Simulation summary

| Formula | Space group | Theory | Cohesive energy with spin-orbit coupling [eV/atom] |
|---|---|---|---|
| Rb3HfF7 | Cm | r²SCAN | 4.86 |